DFT results

Formula & Space group & Method & Result \\
\hline
triclinic SnBi2Se5 & P1 & r2SCAN+D3(BJ) & softest optical mode frequency at q = 0 (negative if unstable) 31.94 cm^-1; orientationally averaged electronic relative permittivity εr,∞ 7.628; orientationally averaged refractive index in the long-wavelength limit 2.762 \\
tetragonal GaNi2Si & P4/mmm & PET-OMat-S (machine-learned potential) & c44 47.09 GPa; ν (Hill average) 0.370; aggregate compressional wave velocity VP 5.327 km s⁻¹; transverse acoustic velocity vT in polycrystalline form 2.421 km s⁻¹; elastic Debye temperature θD 357.0 K \\